First-principles data

AsMnRu2(110) slab [No. 225], 8.4 Å thick film
functional: WC
E_vac − E_F: 4.7 eV